1. (101) surface of α-cristobalite SiO2 with 4.9 Q³ silanols/nm², band of the antisymmetric Si-O stretch of O bonded to two Si (one mode per cell) at the reacting site after the step O-SiMe3* + SiH2(NEt2)2 → O-SiH2(NEt2)* + SiMe3(NEt2) (earlier: SiMe3(NMe2) binds at O-H and loses NMe2 as HNMe2), lateral cell size 1.6 nm²: r2SCAN+rVV10 (remark: not checked against measurements; the product may have lower forms) infrared intensity (per cell, field normal to the surface) 300 km/mol